Simulation summary

Task: estimate the HSEsol result for Ga2GeRh5 in Pbam, orthorhombic.
Answer: near-Fermi-level density of states (DOS, window half-width ≈ 0.4 eV) 0.367 states/eV per atom

Task: estimate the HSE06+D3 result for As3Cl4Hg6P in P1, triclinic.
Answer: average distance from P to its 3 nearest neighbors 2.398 Å

Q: What does PBEsol give for the (100) surface of PdAu in Pmma (7.0 Å film)?
A: The specific surface energy is 1.31 J m⁻².

Q: What does PBEsol give for a (10-10)-cut slab of AuCa6Sb2 (≈14-Å-thick layer with the outermost Ca substituted by Sr, indices in the ordered crystal's lattice basis)?
A: The workfunction is 2.41 eV.

Task: estimate the TM result for a neutral Pd vacancy (site 1 of 4) in PtPd9Au2 in P4/mmm (24-atom cell, from the pure elements) (remark: doubtful: it includes the strain energy of another functional's geometry).
Answer: defect formation energy 1.63 eV

Q: What does r2SCAN give for a neutral S vacancy (6-fold site) in bismuth trisulfide in P-1, triclinic (simulation box of 30 atoms)?
A: The mean outward relaxation of the nearest neighbours around the defect is -0.070 Å and the maximum atomic displacement in the host lattice is 0.122 Å.

Q: What does HSEsol give for C4Hf2ScTa in P2/m, monoclinic?
A: The near-Fermi-level density of states (DOS, window half-width ≈ 0.4 eV) is 0.107 states/eV per atom.

Task: estimate the PBEsol result for a Te substitutional on P in BaIr8P4 in P-1, triclinic (sublattice concentration 1/8).
Answer: near-Fermi-level density of states (DOS, window half-width ≈ 0.4 eV) 0.441 states/eV per atom

Q: What does LDA give for a (11-20)-oriented surface of NiSiZr in P63mc, hexagonal (film thickness 4.0 Å)?
A: The near-Fermi-level density of states (DOS, window half-width ≈ 0.2 eV) is 0.894 states/eV per atom.

Task: estimate the HSE06 result for a (100)-oriented surface of Cd2MgSSe2 in Cmc21, orthorhombic (film thickness 12.6 Å).
Answer: theoretical min. direct gap 2.869 eV

Q: What does PBEsol give for FeNi7 in P-6m2, hexagonal?
A: The ΔH_f is 0.01 eV atom⁻¹.

Q: What does HSE12 give for the (10-10) surface of Sc3Ga4Ge2 in P-62m (5.9 Å film)?
A: The near-Fermi-level density of states (DOS, window half-width ≈ 0.2 eV) is 0.332 states/eV per atom.

Q: What does r2SCAN give for a (110)-oriented surface of Ir4Nb3Zn in P4/mmm, tetragonal (film thickness 10.1 Å)?
A: The near-Fermi-level density of states (DOS, window half-width ≈ 0.2 eV) is 0.876 states/eV per atom.

Task: estimate the HSE06 result for a La substitutional on Y in yttrium tetraboride in P4/mbm, tetragonal (sublattice concentration 1/8).
Answer: energy of substitution 0.31 eV

Task: estimate the revTPSS result for Cu3NiTe4 in P-43m, cubic.
Answer: theoretical bandgap 0.00 eV

Task: estimate the PBEsol+SOC result for Al4CN3V8 in P-3m1, trigonal.
Answer: near-Fermi-level density of states (DOS, window half-width ≈ 0.4 eV) 0.664 states/eV per atom

Q: What does r2SCAN give for a P substitutional on As (next to 1 Ga and 3 In) in As3GaIn6Sb4 in P1, triclinic (sublattice concentration 1/6)?
A: The energy of substitution is 0.14 eV.

Task: estimate the r2SCAN result for a two-dimensional structure of MoSe3SnTe in Pm, monoclinic (layer number N = 1) (remark: doubtful).
Answer: workfunction 5.54 eV

Q: What does AM05 give for As5Cd4P3 in P1, triclinic (remark: doubtful: it includes the strain energy of another functional's geometry)?
A: The ΔH_f is -0.03 eV atom⁻¹.

Task: estimate the r2SCAN result for a neutral Cu interstitial in BaO6PtRu in P312, trigonal (simulation box of 27 atoms).
Answer: near-Fermi-level density of states (DOS, window half-width ≈ 0.4 eV) 0.223 states/eV per atom, spin polarization P close to the Fermi level 47.31 %, total magnetization of the cell 9 μ_B and maximum spin magnetic moment on a single atom 1.535 μ_B

Q: What does rev-vdW-DF2 give for a neutral Se vacancy (site 2 of 9) in Ta2Sn3SSe9 in P3m1 (45-atom cell)?
A: The near-Fermi-level density of states (DOS, window half-width ≈ 0.4 eV) is 0.310 states/eV per atom.

Task: estimate the rev-vdW-DF2 result for AlCu4 in I4/m, tetragonal.
Answer: near-Fermi-level density of states (DOS, window half-width ≈ 0.2 eV) 0.292 states/eV per atom

Task: estimate the BLYP result for In10Sn4Bi in I4/m (remark: doubtful: it relaxed to a cell whose proportions differ from the given one's by over 8%).
Answer: volume 36.7 Å³ per atom

Task: estimate the BEEF-vdW result for a Na substitutional on Al in NiAs-type aluminium arsenide in P63/mmc, hexagonal (sublattice concentration 1/18) (remark: doubtful: it includes the strain energy of another functional's geometry).
Answer: energy of substitution 0.86 eV